{"formula": "Na2PbCoO4", "sg": "I-4", "xc": "r2SCAN+U", "enthalpy of formation [eV/atom]": -1.38}
{"formula": "Pu2H3Cl", "sg": "P-3m1", "xc": "DFT-r2SCAN", "enthalpy of formation [eV/atom]": -1.00}
{"formula": "AgIn5Sn", "sg": "C2/c", "xc": "DFT-r2SCAN", "enthalpy of formation [eV/atom]": 0.05}
{"formula": "Tm3Rh4Ge13", "sg": "Pm-3n", "xc": "DFT-r2SCAN", "enthalpy of formation [eV/atom]": -0.51}
{"formula": "La6Mg2N", "sg": "Fm-3m", "xc": "DFT-r2SCAN", "enthalpy of formation [eV/atom]": -0.38}
{"formula": "Sr2Pd3AlSi4", "sg": "P-4m2", "xc": "DFT-r2SCAN", "enthalpy of formation [eV/atom]": -0.67}
{"formula": "C16H10N4O2", "sg": "P-1", "xc": "r2SCAN+rVV10", "enthalpy of formation [eV/atom]": -0.04}
{"formula": "K2RaPb4", "sg": "C2/c", "xc": "DFT-r2SCAN", "enthalpy of formation [eV/atom]": -0.44}
{"formula": "Ag2CuGaSe4", "sg": "I-4", "xc": "DFT-r2SCAN", "enthalpy of formation [eV/atom]": -0.29}
{"formula": "Cs4CeAc3Se8", "sg": "R-3m", "xc": "r2SCAN+rVV10", "enthalpy of formation [eV/atom]": -2.08}
{"formula": "La2FeRh3As4", "sg": "P-4m2", "xc": "DFT-r2SCAN", "enthalpy of formation [eV/atom]": -0.96}
{"formula": "Ca2LaAg2", "sg": "P4/mbm", "xc": "DFT-r2SCAN", "enthalpy of formation [eV/atom]": -0.22}
{"formula": "LaPdAuSn2", "sg": "I-4m2", "xc": "DFT-r2SCAN", "enthalpy of formation [eV/atom]": -0.73}
{"formula": "Ni2HfSi", "sg": "P63/mmc", "xc": "DFT-r2SCAN", "enthalpy of formation [eV/atom]": -0.76}
{"formula": "Rb2Ac2PaS6", "sg": "C2/m", "xc": "r2SCAN+rVV10", "enthalpy of formation [eV/atom]": -2.08}
{"formula": "LaNi2Ga2", "sg": "Fddd", "xc": "DFT-r2SCAN", "enthalpy of formation [eV/atom]": -0.56}